## clean AlN(101̄0) surface, C atom (bonded to O and W; C-O 1.14 Å, C-W 2.05 Å; one of 2 alike) of intact adsorbed W(CO)6, coverage = 1.08/nm2
HSE06 ΔSCF on r²SCAN+rVV10 geometries results
remark: its lab check passed, but had no case like this; at best metastable, as a reacted form is lower; a bond of the surface opens
C 1s BE (vs. E_vac of the adsorbate-free surface, one-point calibration to experiment): 290.97 eV

## aminated monoclinic HfO₂(001) slab with 3.8 NH₂ and 3.8 OH per nm², both in bridge sites, surface Hf atom (bonded to 5 O, and to O of the adsorbate; 1.4 Å below the adsorbate-free surface's top heavy atom) beside reacted atomic O (turned into H2NO (with NH2 from the slab, on Hf)), coverage = 0.95/nm2
PBEsol ΔSCF on r²SCAN+rVV10 geometries results
remark: its lab check passed, but had no case like this; the surface is metastable, as it has a lower form; other products may be lower; less sure for a transition metal in a compound
EB(Hf 4f7/2) − EB(substrate Hf 4f7/2): -0.12 eV

## the reaction COOH* → CO* + OH* on Al-terminated Ni2Al3(10-11)
rev-vdW-DF2 results
remark: this method missed its lab check
transition-state energy relative to the adsorbed reactant: 0.59 eV

## monolayer MoS₂ containing Cl_S substitutional defects at 1.4 nm⁻², recoil ejection of Cl from the surface, outermost surface Cl, 3-fold coordinated to Mo, one run after a 3.066 eV kick straight out along the normal, lateral cell area 1.40 nm², 0 K
r²SCAN molecular dynamics results
remark: the fragment may still share charge with the slab where its flight was stopped
atomic-sphere-projected spin magnetic moment of the chlorine at 14.46 fs into the trajectory: 0.00 μB
atomic-sphere-projected spin magnetic moment of the chlorine at 27.32 fs into the trajectory: 0.08 μB
atomic-sphere-projected spin magnetic moment of the chlorine at 44.92 fs into the trajectory: 0.08 μB
atomic-sphere-projected spin magnetic moment of the chlorine at 65.51 fs into the trajectory: 0.13 μB
atomic-sphere-projected spin magnetic moment of the chlorine at 85.65 fs into the trajectory: 0.25 μB
atomic-sphere-projected spin magnetic moment of the chlorine at 115.37 fs into the trajectory: 0.37 μB

## Nb₄N₃ (space group I4/mmm), Si replacing N, lowest-energy inequivalent site, rich limits bounded by the elemental phases or spontaneous vacancy formation, competing compounds not considered
RPBE on r²SCAN geometries results
remark: not checked against measurements
solution energy of Si under Nb-rich conditions, relative to bulk Si: 2.73 eV
solution energy of Si under N-rich conditions, relative to bulk Si: 4.56 eV

## aqueous-phase scission of the indium–nitrogen bond in In(OH)₂(H₂O)-NHIn(OH)₂(H₂O) (a molecular model for InN) by H₃PO₄, microsolvated by 3 extra waters, 1 mol/L etchant, metal binds the entering ligand first
PBE0-D3(BJ)/SMD//B3LYP-D4 results
remark: this method missed its lab check; includes the metal's uptake of water; the metal may hold too few waters; forms with a further bridge, which can be much lower, were left out
relative Gibbs energy of TS1 (In-O formation, 25 °C, separated reactants taken as zero): -60.7 kJ mol⁻¹
Gibbs energy with respect to the infinitely separated reactants of the intermediate with the bond intact and a new group other than water coordinated to the metal at 25 °C: -102.7 kJ mol⁻¹
relative Gibbs energy of TS2 (In-N cleavage and H transfer, 25 °C, separated reactants = 0): -30.2 kJ mol⁻¹
G(product complex) − G(separated reactants) at 25 °C: -110.0 kJ mol⁻¹

## interstitial Ge in amorphous In₂O₃, +4 charge state, Fermi level at the middle of the gap, averaged over supercells using the most stable site in each
r²SCAN+rVV10 on r²SCAN geometries results
remark: not checked against measurements; a learned potential made the glass
E_sol vs. bulk Ge: -4.62 eV
solution energy relative to a free Ge atom: -8.67 eV

## alpha-cristobalite SiO₂ (101) surface carrying 4.9 × 10¹⁴ single silanols/cm², band of the O-H stretch of weakly hydrogen-bonded OH bonded to Si (one mode per cell) at the reacting site before the step O-SiH2I* + H2O → O-SiH2(OH)* + HI (earlier: SiH2I2 binds at O-H and loses I as HI), slab model with a cell area of 1.6 nm²
rev-vdW-DF2 results
remark: such values missed their lab check in r2SCAN+rVV10
vibrational frequency in the harmonic approximation: 3542 cm⁻¹

## oxygen occupying an arsenic lattice site near the interface of Al₂O₃ on As-terminated In₀.₅Ga₀.₅As(001), interface 1, upper (001) surface of In₀.₅Ga₀.₅As, As-terminated, adjoining Al₂O₃: site 7.3 Å within In₀.₅Ga₀.₅As, bonded to 2 Ga + 2 In
r2SCAN results
remark: one site in one model; shallow levels aren't counted
stable charge state for EF from EV to EC in In₀.₅Ga₀.₅As: 1 e

## MnCl2(10-14), reaction Mn(SCH3)* + Cl* + CH3SH(g) → Mn(SCH3)2* + HCl(g) at a top Mn atom (originally bonded to 5 Cl), 1.58 nm² cell
rev-vdW-DF2//r²SCAN+rVV10 results
remark: not checked against measurements
ΔE of ligand uptake: 0.34 eV

## an SnS-type monolayer of SiGeSeTe (Si and Se above, Ge and Te below), in a form that is relaxed from a start with the two planes slid opposite ways, and the metals close together between the chalcogens, on the polar form's lattice
r2SCAN results
remark: not checked against measurements; the gap closes away from the polar form, so it's sensitive to the k-mesh
E − E_polar: -267.07 meV per 4-atom cell

## amorphous In-Zn-O with In:Zn = 2:1, Zn atom (bonded to 4 O; 3.00 Å from the defect) at interstitial H (charge -1; as a hydroxyl; nearest metals In at 2.4 Å, In at 2.5 Å, Zn at 2.6 Å, In at 2.7 Å and In at 2.8 Å)
HSE06 on r²SCAN geometries results
remark: such values missed their lab check; a learned potential made the glass; it may ionize in a larger cell; metals trap two of the electrons, and in HSE06 such forms are almost never as stable as charge +1; includes a lasting rearrangement of the glass; the sign means little, as η is near 1
electric quadrupole interaction constant C_Q(⁶⁷Zn): 21.6 MHz

## reaction Ni(tmeda)Cl2* → Ni(tmeda)Cl* + Cl* on Al-terminated NiAl(100), tmeda: tetramethylethylenediamine
harmonic transition-state theory on optB88-vdW//rev-vdW-DF2 results
remark: the same calculation in rev-vdW-DF2 missed its lab check on barriers; it probably has a faster way to split
log10 of the forward rate constant in s⁻¹ at 200 °C: 11.6
log10 of the forward rate constant in s⁻¹ at 300 °C: 11.7
log10 of the forward rate constant in s⁻¹ at 400 °C: 11.9
300 °C reverse rate constant per site at unit coverages, log10(k/s⁻¹): 9.1
log10 of the reaction probability per gas-surface collision at 300 °C: 0.0

## HI* → H* + I* on PF₃-precovered Mo(110) (3.6 PF₃/nm²), periodic surface cell of 1.12 square nanometres
harmonic transition-state theory on optB88-vdW//rev-vdW-DF2 results
remark: the same calculation in rev-vdW-DF2 missed its lab check on clean surfaces' barriers; any barrier to entering the layer is left out; the saddle is mainly another motion than the bond's breaking
log10 of the reactive sticking coefficient at 300 °C, neglecting site blocking by the layer: 0.0

## a shorted capacitor of polar (Pca21) Hf0.5Zr0.5O2 (001) between Mo(111) electrodes, 8 cation planes thick, ordered alloy, bcc Mo strained to fit the film, abrupt single-domain model, polarization counted from cubic fluorite
TASK on r²SCAN+rVV10 geometries results
remark: the same calculation in r2SCAN+rVV10 missed its lab check; the electrode is strained by up to 6.3%; an electrode reconstructed; includes any change in the interface's bonding
n-type Schottky barrier for P away from the electrode relative to P toward it: -1.22 eV

## an Al vacancy near the interface of pseudomorphic Al0.25Ga0.75N on GaN(0001), 6.1 Å into the Al0.25Ga0.75N from interface 2, the N face, (000-1), of GaN against Al0.25Ga0.75N, at a site bonded to 4 N
r2SCAN results
remark: one site in one model; the same calculation in HSE06 missed its lab check
ε(0/-1) − E_VBM, GaN: 0.90 eV
ε(-1/-2) − E_VBM, GaN: 1.30 eV
ε(-2/-3) − E_VBM, GaN: 1.61 eV